First-principles data

crystal; symmetry; case; method; remark; result
MgCu2-type LaAl₂; -; Ga substitutional on Al (GaAl), 1 of 16 replaced; LDA; -; density of states within about 0.4 eV of the Fermi level 0.641 states/eV per atom
Si; No. 206; substitutional Cr (CrSi), 1 of 64 replaced; LDA; doubtful: it includes the strain energy of another functional's geometry; substitution energy 1.89 eV
(0001)-oriented Y₂Pt₆Si surface; No. 166; 5.8 Å thick; AM05; -; work function 4.67 eV
TaMo₃; No. 123; neutral missing Mo atom (VMo) (site 4 of 4), 32-atom cell, Ta-rich growth conditions; HSE06; doubtful: it includes the strain energy of another functional's geometry; formation energy 3.95 eV
TiNb₂C₂; No. 15; Ag substitutional on Ti (AgTi), 1 of 6 replaced; PET-OMat-S (machine-learned potential); -; substitution energy 4.35 eV
(110)-oriented Hf₄VN₄ surface; No. 87; 14.6 Å thick; r²SCAN; -; surface energy 2.89 J/m²
(112̄0)-oriented Nb₂CuCS₂ surface; No. 156; 5.0 Å thick; LDA; -; density of states within about 0.2 eV of the Fermi level 0.274 states/eV per atom
(0001)-oriented MoZn₃ surface; No. 194; 4.4 Å thick; MACE-MPA-0 (machine-learned potential); -; surface energy 1.18 J/m²
LaNiO₃; No. 74; neutral missing La atom (VLa), 40-atom host supercell; r²SCAN; -; "density of states within about 0.4 eV of the Fermi level 0.228 states/eV per atom; spin polarisation near the Fermi level 40.66 %; net spin moment of the cell 5 μB; largest spin moment on one atom 0.827 μB"
EuHgSnS₄; No. 40; neutral missing Eu atom (VEu), 28-atom host supercell; PBEsol; -; "mean outward shift of the defect site's first shell of neighbours 0.103 Å; largest shift of a host atom 0.814 Å"
(110)-oriented Pb₂HgO₂Cl₂ surface; No. 12; 11.0 Å thick; HSE03; -; electron affinity 3.40 eV
Ga7P4As3; Cm; neutral Ga vacancy (site 6 of 7), 42-atom cell, from the pure elements; r²SCAN; doubtful; formation energy 4.47 eV
Ru5CuAl6; C2/m; Si substituting for Al (next to 6 Al, 2 Cu and 6 Ru), 1 in 12; HSEsol; -; density of states within about 0.4 eV of the Fermi level 0.235 states/eV per atom
SrY2Al9; R-3m; neutral Sr vacancy, 48-atom cell, from the pure elements; MS-PBEl; doubtful: it includes the strain energy of another functional's geometry; formation energy 1.64 eV
ZrNbMo; No. 74; W substitutional on Mo (WMo), with 25% tungsten; r²SCAN; -; density of states within about 0.4 eV of the Fermi level 1.050 states/eV per atom
NbNi3; -; (001) film, about 14 Å thick, with Sn for the outermost Nb; PBEsol; -; "mean distance to the nearest neighbour 2.477 Å; height between the outermost atoms 12.29 Å; distance from a replaced site to the nearest atom of the rest of the film 2.550 Å"
La₂IrPt₃Ga₄; No. 115; neutral native Ga interstitial (Gaᵢ), 30-atom host supercell, chemical potentials taken from the elemental phases; PET-OMAD-S (machine-learned potential); -; formation energy 1.48 eV
(001)-oriented Ti₂Ru surface; No. 63; 11.0 Å thick; r²SCAN; -; density of states within about 0.2 eV of the Fermi level 1.011 states/eV per atom
(101̄0)-oriented CoSnF₆ surface; No. 148; 6.0 Å thick; PBEsol; -; calculated band gap 0.40 eV
(101̄0)-oriented Au₂Cu surface; No. 189; 6.5 Å thick; PBEsol; -; density of states within about 0.2 eV of the Fermi level 0.351 states/eV per atom
Ge₆SSe₄Te; No. 1; neutral Se-on-Ge antisite defect (SeGe) (site 6 of 6), 24-atom host supercell, chemical potentials taken from the elemental phases; PBEsol; -; formation energy 1.39 eV
Bi6Sb3AsSe4; P1; -; PBEsol; -; "density 7.864 g/cm³; mean distance to the nearest neighbour 2.857 Å; lattice constant a 7.573 Å; lattice constant b 8.404 Å; lattice constant c 8.417 Å; mean distance from Sb to its 5 nearest neighbours 3.085 Å"
PtN₂; No. 205; Ta substitutional on Pt (TaPt), 1 of 8 replaced; r²SCAN; -; "calculated widest gap near the Fermi level 0.233 eV; calculated gap between filled and empty levels 0.000 eV"
Ba₄Ag₂Ga; No. 166; neutral missing Ba atom (VBa) (5-fold site), 28-atom host supercell, chemical potentials taken from the elemental phases; SevenNet-l3i5 (machine-learned potential); -; formation energy 1.02 eV